Simulation summary

reaction MoCp(CO)2(NO)(g) + 3 NH3(g) → Mo(s) + 4 HCN(g) + 3 CO(g) + 5 H2(g) by CCSD(T) with measured sublimation enthalpies -> ΔH_298K for the reaction 5.57 eV
the reaction RuCl2(CO)3(g) → Ru(s) + Cl2(g) + 3 CO(g) by ωB97M-V with measured sublimation enthalpies (remark: this method missed its lab check) -> ΔH_298K for the reaction 2.52 eV